NH3 adsorbed on Mo(321) | optB88-vdW//rev-vdW-DF2 (remark: the same calculation in rev-vdW-DF2 missed its lab check on binding energies) | harmonic Gibbs free energy of adsorption at 10 Pa and 200 °C -0.09 eV | harmonic Gibbs free energy of adsorption at 10 Pa and 300 °C 0.13 eV | harmonic Gibbs free energy of adsorption at 10 Pa and 400 °C 0.34 eV
CH3OH adsorbed on Ru(10-11) | r2SCAN+rVV10//rev-vdW-DF2 (remark: the same calculation in rev-vdW-DF2 missed its lab check on binding energies) | harmonic Gibbs free energy of adsorption at 10 Pa and 200 °C 0.20 eV | harmonic Gibbs free energy of adsorption at 10 Pa and 300 °C 0.43 eV | harmonic Gibbs free energy of adsorption at 10 Pa and 400 °C 0.66 eV
SiBr2Cl2 adsorbed on Si-terminated hexagonal MoSi2(10-11) | optB88-vdW//rev-vdW-DF2 (remark: the same calculation in rev-vdW-DF2 missed its lab check on binding energies) | harmonic Gibbs free energy of adsorption at 10 Pa and 200 °C 0.68 eV | harmonic Gibbs free energy of adsorption at 10 Pa and 300 °C 0.94 eV | harmonic Gibbs free energy of adsorption at 10 Pa and 400 °C 1.19 eV